Computed values

Crystal; Case; Method; Remark; Post-reaction slab LUMO (vs. vacuum, any volatile product removed) [eV]
otherwise Cl-terminated Si(001)-(2×1); reaction CH3* + H* → CH4(g) (recombinative desorption) at the two atoms of one dimer (Si-CH3 and Si-H), cell area 2.36 nm²; HSE06-D3(BJ)//r²SCAN+rVV10; "its k-points omit Γ, so the gap may be too wide; the reference surface relaxed to a lower form"; -4.75